r²SCAN+rVV10 predicts that ZnO (wurtzite), Mg content 66.7% of cation sites ((0001) film, 0% biaxial strain, Mg₃₂Zn₁₆O₄₈ SQS cell, homogeneous polarization switching via the h-BN-like structure) (remark: not checked against measurements) has a switching barrier of 134.8 meV per formula unit and an energy of the reversed state relative to the start, with the dopants left in place of -0.2 meV per formula unit.
ωB97M-V/SMD//B3LYP-D4 with no outer waters gives the aqueous conversion of [Mn(OH)4(H2O)2]⁻ (octahedral, quintet) to [Mn(OH)4]⁻ (square planar, quintet) (water in the balanced reaction taken as liquid) (remark: not checked against measurements; a structure keeps a stray imaginary mode) a standard Gibbs energy change at 25 °C of -0.9 kJ/mol.